the reaction cyclo[CH2CH2CH2CHCHCH]* → chd* + H* on Pt(111), chd: 1,3-cyclohexadiene
functional: r2SCAN+rVV10//rev-vdW-DF2
remark: the same calculation in rev-vdW-DF2 missed its lab check
activation barrier from the adsorbed reactant: 0.76 eV

adsorbed Al(CH$_3$)Cl$_2$ → adsorbed Al(CH$_3$)Cl + adsorbed Cl on θ-CuAl$_2$(101) with Al/Cu termination
functional: RPBE//rev-vdW-DF2
activation barrier from the adsorbed reactant: 0.01 eV
energy of the transition state relative to the gas-phase reactant: -0.55 eV

reaction AlH(Cp)* → AlH* + (Cp)* on Al/Ru-terminated RuAl(110)
functional: r2SCAN+rVV10//rev-vdW-DF2
remark: the same calculation in rev-vdW-DF2 missed its lab check; an adsorbate's ring lies on the surface, and has nearly left its metal; the slab's lower magnetic state isn't used
activation barrier from the adsorbed reactant: 0.52 eV

CO* → C* + O* on F-precovered Mo(110) (10.7 F atoms/nm²), in-plane cell area 1.12 nm²
functional: rev-vdW-DF2
remark: this method missed its lab check on clean surfaces' barriers; the layer rearranges into a higher form than its reference, and a lower one may exist; the layer has a lower arrangement that the search missed
activation barrier from the adsorbed reactant: 1.08 eV

bond scission in MoP(PF$_3$)$_4$* to give MoP(PF$_3$)$_3$* and PF$_3$* on a β-Mo$_2$N(001) slab terminated by Mo and N atoms
functional: RPBE//rev-vdW-DF2
remark: a pose with a barely broken bond is lower; the barrier may be too low, as DFT didn't follow the whole path; an earlier saddle may be higher
activation barrier from the adsorbed reactant: 0.20 eV

Al(C$_2$H$_5$)$_3$* → Al(C$_2$H$_5$)$_2$* + C$_2$H$_5$* over IrAl(110) terminated by Al and Ir, C$_2$H$_5$ precoverage 3.9 nm⁻², in-plane cell area 1.02 nm²
functional: RPBE//rev-vdW-DF2
remark: an adsorbed state may be short-lived; it may split as it lands; the reactant is unbound in this method, so this means little
activation barrier from the adsorbed reactant: 0.32 eV

reaction Rh(C2H4)2(acac)* → Rh(CH3C(O)CHC(CH2)O)(C2H4)2* + H* on Rh(111) precovered with 10.2 O per nm², 1.57 nm² cell, acac: acetylacetonate
functional: rev-vdW-DF2
remark: this method missed its lab check on clean surfaces' barriers; includes a transfer of charge that depends on the cell, and is probably overstated
activation barrier from the adsorbed reactant: 1.21 eV

the reaction HCHO* → CH2* + O* on Ru(0001) precovered with 1.3 cod per nm², 1.59 nm² cell, cod: 1,5-cyclooctadiene
functional: optB88-vdW//rev-vdW-DF2
remark: the same calculation in rev-vdW-DF2 missed its lab check on clean surfaces' barriers
activation barrier from the adsorbed reactant: 0.93 eV
reverse activation barrier from the separately adsorbed products: 1.94 eV